Crystal & Space group & Theory & Result & measured \\
\hline
claudetite II (arsenic trioxide) & P2_1/c & r²SCAN+D4 & E_f -1.29 eV atom⁻¹ & formation enthalpy -312.8 kcal/mol for As4O6 (monoclinic, 298 K) \\
BaHfCl6 & P6_3/m & HSE & calculated minimum direct band gap 5.41 eV & - \\
powellite (calcium molybdate) & - & GGA-PBE & ρ_calc 4.11 g/cm^3; formation energy with respect to competing phases -165 meV per atom; E_coh per atom 6.00 eV atom⁻¹ & density 4.255 g/cm³ (tetragonal, X-ray density) \\
ZnBe2MoN4 & I-42m & r²SCANh & E_f -0.67 eV atom⁻¹ & - \\